Calculated properties

ordered Hf0.25Ti0.75O2 [C222, #21] by the study of doping limits (r²SCAN, against HSE06's band edges) → VBM-referenced Fermi energy at the hole-doping limit 1.82 eV, depth of the n-type pinning level below the bottom of the conduction band -0.74 eV
AlGaTlKSe4 [P-42c, #112] by HSE → ΔHf -1.0 eV atom⁻¹
Rh2Ni4FeMn [P4mm, #99] by r²SCAN → mean atomic volume 12 A^3/atom
(001)-oriented Co2CaSi2 surface [I4/mmm, #139], no spin by r²SCAN → work function 1.9 eV
hcp aluminum by r²SCAN → shear modulus μ 29 GPa, Young's modulus E 78 GPa; vs lab value: Al (Fm-3m): shear modulus = 25 GPa (approximate), Young's modulus = 70 GPa (thin rod)
Sn4Ni [I4_1/amd, #141] by r²SCAN → mean atomic volume 24 A^3/atom
SOD-zinc oxide by GGA-PBEsol → magnetization M 0.0 Bohr magnetons per atom; vs lab value: ZnO (P63mc): saturation moment per atom = 0.0045 μB (298 K, defect-induced, 480 nm sputtered oxygen-tuned film; thicker films diamagnetic, SQUID magnetometry)
Cu3KO4 [P4/mmm, #123] by r²SCAN+U → ΔHf -0.9 eV atom⁻¹